Computed values

With TASK, we obtain for Zn_In near the a-Al2O3/bixbyite In2O3(001) interface (in the bixbyite In2O3 region, d = 3.9 Å from interface 1) (remark: one site in one model; a metastable level in HSE06; the same calculation in HSE06 missed its lab check) a transition level above valence band of bixbyite In2O3 (0/-1) of 0.12 eV.